Simulation summary

## Al<sub>2</sub>SiO (I-42d)
r2SCAN results
O quadrupolar asymmetry parameter η<sub>Q</sub>: 0.00
modulus of the oxygen nuclear quadrupole coupling e²Qq/h: 2.21 MHz
highest O NQR frequency: 0.662 MHz

## Cs<sub>2</sub>Li<sub>2</sub>GeCl<sub>6</sub> (C2/m)
r²SCAN+rVV10 results
DOS effective mass m<sub>d</sub>* of the conduction band: 0.98 mₑ
conduction-band effective DOS at room temperature: 2.4e+19 cm^-3
ΔE to next CB: 0.61 eV
hole eff. mass: 1.9 mₑ
hole DOS effective mass: 3.7 mₑ
VB effective density of states at room temperature: 1.8e+20 cm^-3

## ScHfRu2 (P4/mmm)
r2SCAN results
ħω_p (intraband, unscreened): 6.28 eV
minimum unscreened plasma energy over polarizations: 6.14 eV
energy of the lowest plasmon mode: 12.28 eV
fraction of incident sunlight absorbed by an opaque specimen: 45 %
T<sub>lum</sub> (film thickness 10 nm): 25 %
width of the hyperbolic region: 0.00 eV

## Ra<sub>2</sub>CrN<sub>3</sub> (P-1)
r2SCAN results
m<sub>h</sub>* (19° from c*): 3.0 mₑ
hole eff. mass (14° from [1−10]): 11 mₑ
hole eff. mass (15° from [111]): 21 mₑ

## Sr2Ni4Ga3Sn (P-4m2)
r2SCAN results
density of states at the Fermi level: 0.56 per eV per atom

## C8H11BF4N6O2 (P-1)
r²SCAN+rVV10 results
hole effective mass m<sub>h</sub>* at 2° from [100]: 2.2 mₑ
m<sub>h</sub>* (3° from c): 22 mₑ

## PuVCl<sub>5</sub> (P2<sub>1</sub>/m)
r²SCAN+U+rVV10 results
average Pu Bader charge: 2.03 e
average V Bader charge: 1.45 e
average Cl Bader charge: -0.69 e

## MnFeZn<sub>2</sub> (I4/mmm)
r2SCAN results
ε″ (interband, 0.5 eV): 41
ε″ (interband, 0.75 eV): 24
ε″ (interband, 1 eV): 19
ε″ (interband, 1.25 eV): 16
ε″ (interband, 1.5 eV): 15
ε″ (interband, 2 eV): 14